According to DFT (r2SCAN), the (111) surface of antiperovskite Co3InN (top layer Co3In, then N) has a work function of 4.36 eV.

According to DFT (r2SCAN), the (01-11) surface of Sr3RhTi2O9 (P-3m1, No. 164) (top layer Sr3O3, then RhTi2O6) has a work function of 3.08 eV.